DFT results

With MACE-MPA-0 (machine-learned potential), we obtain for a Zn dopant on a Cu site in La2Cu2O5 [Pbam] (on 1 of 8 sublattice sites) a substitution energy of -1.1 eV.
With r2SCAN, we obtain for S substituting for Sb (next to 2 B) in In2BSb3 [I-4m2] (1 in 15) (remark: doubtful: a missing or small moment may come from starting with too little spin, or none) a density of states within about 0.4 eV of the Fermi level of 0.145 states/eV per atom.
With PBE0-1/3, we obtain for a Fe dopant on a Zn site (site 4 of 4) in HgZn2Se3 [P3m1] (on 1 of 12 sublattice sites) (remark: doubtful) a computed widest gap near the Fermi level of 1.712 eV and a computed gap between filled and empty levels of 1.712 eV.
Calculations on BaCaC2O6 (010) [P21/m] (7.8 Å thick layer) with BEEF-vdW yield an ionization energy of 5.8 eV.